First-principles data

2-atom Al cluster on Ru(0001), with a full layer of H in fcc hollows, lowest-energy non-flat-lying structure | r²SCAN+rVV10 | minimum Al-Al interatomic distance in the cluster: 2.72 angstrom | d_min to surface H: 1.94 angstrom | net Bader charge of the cluster: 1.47 e | m_s of the cluster (Hirshfeld, net): 0.0 Bohr magnetons | adhesion energy relative to the free cluster frozen in its supported geometry (positive = bound): 3.42 eV